Computed values

P substituting for Rh at the Σ3 (111)[1-10] symmetric tilt grain boundary in CsCl-type RhAl, substituting on the most compressed Rh site, one solute atom per 0.61 nm²; r2SCAN (remark: not checked against measurements; the solute relaxes over 1 Å off that site); E_seg vs. substitutional solute in bulk RhAl (E_seg < 0: segregation favored): -2.20 eV